| Crystal | Space group | Case | Method | Remark | Result |
|---|---|---|---|---|---|
| tetragonal Si2BP | I-42d, No. 122 | holes | r2SCAN with spin–orbit coupling | The undoped crystal's own electrons and holes change the coefficient by 10 μV/K or more up to 10¹⁸ per cm³ at 600 K and up to 10¹⁹ at 900 K, and the second set's often at heavier doping and lower temperature too. Those values hang on the gap, and on giving electrons and holes the same relaxation time. r2SCAN usually makes a gap too narrow. HSE06 gives these bands a gap of 0.93 eV | maximum PF/τ at room temperature with a Seebeck coefficient of at least 100 μV/K in magnitude 13 ×10¹⁰ W/(m K² s) |
| SnO | Pmn21 | - | r2SCAN and r2SCAN+rVV10 | signs depend on the cell's orientation | lattice contribution to the linear electro-optic coefficient r23 2.41 pm/V; lattice contribution to the linear electro-optic coefficient r42 1.59 pm/V; lattice contribution to the linear electro-optic coefficient r33 0.76 pm/V; lattice contribution to the linear electro-optic coefficient r51 -0.50 pm/V; lattice contribution to the linear electro-optic coefficient r13 -1.48 pm/V |
| cubic Laves phase Au2Bi | - | electrons | r2SCAN with spin–orbit coupling | The undoped crystal's own electrons and holes change the coefficient by 10 μV/K or more up to 10²¹ per cm³ at 300 K, up to 10²¹ at 600 K and up to 10²¹ at 900 K, and the second set's often at heavier doping and lower temperature too. Those values hang on the overlap, and on giving electrons and holes the same relaxation time. r2SCAN can close a real gap | Seebeck coefficient at 900 K and a carrier concentration of 1e+18 cm⁻³ -4 uV/K; Seebeck coefficient at 900 K and a carrier concentration of 1e+19 cm⁻³ -4 uV/K; Seebeck coefficient at 900 K and a carrier concentration of 1e+20 cm⁻³ -4 uV/K; Seebeck coefficient at 900 K and a carrier concentration of 1e+21 cm⁻³ -7 uV/K |
| tetragonal Zn2OS | I-42d, No. 122 | holes | r2SCAN with spin–orbit coupling | - | Seebeck coefficient at room temperature and a carrier concentration of 1e+18 cm⁻³ 555 uV/K; Seebeck coefficient at room temperature and a carrier concentration of 1e+19 cm⁻³ 360 uV/K; Seebeck coefficient at room temperature and a carrier concentration of 1e+20 cm⁻³ 187 uV/K; Seebeck coefficient at room temperature and a carrier concentration of 1e+21 cm⁻³ 84 uV/K |
| orthorhombic sodium yttrium orthosilicate | Pnma, No. 62 | - | r2SCAN meta-GGA | - | Na RMS displacement per axis at 298 K 0.105 Å; Y RMS displacement per axis at 298 K 0.067 Å; Si RMS displacement per axis at 298 K 0.067 Å; O RMS displacement per axis at 298 K 0.085 Å |
| RuSi4P4 | P1 | holes | HSE06 with spin–orbit coupling | - | Seebeck coefficient at 900 K and a carrier concentration of 1e+18 cm⁻³ 757 uV/K; Seebeck coefficient at 900 K and a carrier concentration of 1e+19 cm⁻³ 559 uV/K; Seebeck coefficient at 900 K and a carrier concentration of 1e+20 cm⁻³ 362 uV/K; Seebeck coefficient at 900 K and a carrier concentration of 1e+21 cm⁻³ 174 uV/K |
| rhombohedral potassium hexafluorobromate(V) | R-3m, No. 166 | electrons | r2SCAN with spin–orbit coupling | The electrons are so heavy that they may hop rather than move in bands, which the calculation assumes | maximum S²σ/τ at room temperature 16 ×10¹⁰ W/(m K² s); maximum S²σ/τ at 600 K 18 ×10¹⁰ W/(m K² s); maximum S²σ/τ at 900 K 16 ×10¹⁰ W/(m K² s) |
| orthorhombic CsTbSiS4 | P212121, No. 19 | - | r2SCAN+rVV10 | - | centroid of the Cs-projected phonon DOS 56 cm⁻¹; centroid of the Tb-projected phonon DOS 102 cm⁻¹; centroid of the Si-projected phonon DOS 403 cm⁻¹; centroid of the S-projected phonon DOS 245 cm⁻¹ |